Simulation summary

Crystal, Space group, Theory, B0 [GPa], measured
BiVO4, Pnc2, DFT (r2SCAN), 74, BiVO4 (C2/c): bulk modulus 150 GPa
tetragonal BiMg2I, "I-42d, tetragonal", DFT (r2SCAN), 24, -
monoclinic RhNdSe3, "P21/m, monoclinic", DFT (r2SCAN), 75, -
trigonal MgLiO, "P-3m1, trigonal", DFT (r2SCAN), 51, -
BiAlSiS4, Ccce, DFT (r2SCAN), 18, -
tetragonal Ga2Ni4Hf4SbAs, "I-4, tetragonal", DFT (r2SCAN), 147, -
tetragonal BeCu2O4, "I41/amd, tetragonal", r2SCAN+U, 122, -
SrPo4Te3, Pm-3m, DFT (PBEsol), 49, -
monoclinic BiNa2SbSe4, "Cm, monoclinic", DFT (r2SCAN), 30, -
BiSbTe, P3m1, r2SCAN+rVV10, 37, -
orthorhombic Ti2ScO4N, "Cmcm, orthorhombic", DFT (r2SCAN), 192, -
monoclinic Sn4AlGaK2, "P21, monoclinic", DFT (r2SCAN), 38, -
Mg5Ni5Sb, P3m1, DFT (r2SCAN), 95, -
Cr2C, Pbcn, DFT (r2SCAN), 140, -
tetragonal FeMnO2, "P-4m2, tetragonal", r2SCAN+U, 113, -
orthorhombic PdS2, -, r2SCAN+rVV10, 53, -